Simulation summary

Calculations on an In atom (bonded to 6 O at 2.08 to 2.32 Å) in amorphous In-Ga oxide (In:Ga = 1:5) (defect-free, quenched sample 1) with r2SCAN meta-GGA (remark: such values missed their lab check, which had only other elements; a learned potential made the glass) yield a quadrupole coupling constant C_Q of ¹¹⁵In of 246 MHz and an EFG tensor asymmetry of 0.80.